{"compound": "rhombohedral SrPdBi2O6", "space_group": "R3", "method": "GGA-PBEsol", "CBM effective mass [m0]": 1.16}
{"compound": "La2Lu2SiGeO", "space_group": "Cmcm", "method": "HSE06", "DOS within ~0.4 eV of EF [states/eV per atom]": 0.596}
{"compound": "Al4CO4", "space_group": "Cmc21", "method": "GGA-PBEsol", "CBM effective mass [m0]": 0.38}
{"compound": "tetragonal Nb3Co2Cu2", "space_group": "I4/mmm", "system": "at a pressure of 3 GPa", "method": "r²SCAN", "remark": "doubtful: two programs disagree under PBEsol", "magnetic moment per atom [μB per atom]": 0.26}
{"compound": "orthorhombic Sc3SiS2", "space_group": "Immm", "system": "+1% equibiaxial strain in (001), other strain components zero", "method": "mBEEF", "DOS within ~0.2 eV of EF [states/eV per atom]": 0.297}
{"compound": "orthorhombic ordered AlAs0.8Sb0.2", "space_group": "Imm2", "method": "LDA", "formation enthalpy [eV atom⁻¹]": -0.39}
{"compound": "CsK2TlCl4", "space_group": "P2/m", "method": "WC", "CBM effective mass [m0]": 0.70}
{"compound": "triclinic C14H12O8S4", "space_group": "P-1", "system": "[100] axis strained uniaxially by +3.6%", "method": "r²SCAN+D3(BJ)", "remark": "doubtful: the result may have an error that comes from the set-up or the analysis", "CBM effective mass [m0]": 3.69}
{"compound": "trigonal ordered In0.5Al0.5P0.5As0.5", "space_group": "P3m1", "method": "HSE06", "CBM effective mass [m0]": 0.14}
{"compound": "orthorhombic BaAuAl", "space_group": "Pnma", "method": "r²SCAN", "density [g cm⁻³]": 6.805, "avg. NN distance rNN [angstrom]": 2.830, "lattice parameter a [angstrom]": 7.809, "cell parameter along the b axis [angstrom]": 4.401, "lattice parameter c [angstrom]": 10.26, "mean Ba-site bond distance (CN = 16) [angstrom]": 3.867}
{"compound": "monoclinic NaGaCl3Br", "space_group": "Cm", "system": "Cm chemical order, 44% hetero-pairs", "method": "GGA-PBEsol", "density [g cm⁻³]": 2.606, "avg. NN distance rNN [angstrom]": 2.336, "lattice parameter a [angstrom]": 9.812, "cell parameter along the b axis [angstrom]": 10.04, "lattice parameter c [angstrom]": 7.216, "interaxial angle β in the conventional cell [deg]": 90.71}
{"compound": "Mn3Ir2PdNi6", "space_group": "Pmm2", "method": "PET-OMat-S (machine-learned potential)", "formation enthalpy [eV atom⁻¹]": -0.13}